Calculations on an O atom (bonded to 1 In and 2 Zn; to 2 In and 2 Zn without the defect; 3.61 Å from the defect) at an O vacancy holding two H (charge 0; as two H on metals; the missing O was bonded to 2 In and 1 Ga; nearest metals Ga at 1.7 Å, In at 2.0 Å, In at 2.4 Å, Ga at 3.3 Å and Zn at 3.8 Å) in amorphous InGaZnO4 of low density (4.75 g/cm³) with r2SCAN (remark: not checked against measurements; a learned potential made the glass; with the core hole its sign may differ) yield an initial-state O 1s core-level binding energy shift relative to the O average in the defect-free film of -0.34 eV and an initial-state O 1s core-level binding energy shift relative to the same atom in the defect-free structure of -0.23 eV.